Computed values

Within DFT-LDA, Ta$_4$NbMo$_5$ (P4/mmm, no. 123) (+2.25% shear, axes [100] and [001]) is found to have a calculated band-gap energy of 0.0 eV.
CdSn$_4$Se$_5$ (I4/mmm, no. 139) was studied in r2SCAN meta-GGA, where its volume per atom equals 27 Å³ per atom.
Within DFT (PBEsol), In$_2$O$_6$BrCl (R3m, no. 160) is found to have a bulk modulus B of 17 GPa.
YOBr (P4/nmm, no. 129) was studied in vdW-DF2, where its hole conductivity effective mass (directional harmonic mean) equals 1.038 m₀.
Within MS-B86bl, HfTaMo2Ge2 (P4mm) is found to have an electronic density of states near the Fermi level (within about 0.2 eV) of 0.693 states/eV per atom.
Cs3KO6Rb2 (#44) ((001) plane strained biaxially by -1.2%) was studied in N12, where its calculated band-gap energy equals 2.1 eV.
K$_2$GeI$_4$ (I4/mmm, no. 139) was studied in r2SCAN meta-GGA, where its Debye temperature derived from elastic moduli equals 129.1 K.
TaNi$_6$Cd (P4/mmm, no. 123) (-2% equibiaxial strain in (001)) was studied in BEEF-vdW, where its volume per atom equals 13 Å³ per atom.